First-principles data

stillwellite-type LaSiBO5 (space group No. 144), at 300 K by r2SCAN meta-GGA -> a-axis lattice thermal conductivity 3.1 W/(m K), LTC along the b-axis 3.1 W/(m K), κph ∥ c 5.5 W/(m K)
trigonal K4MnMo4O15 (space group No. 147), at 300 K by r²SCAN+U -> a-axis lattice thermal conductivity 1.0 W/(m K), LTC along the b-axis 1.0 W/(m K), κph ∥ c 0.75 W/(m K)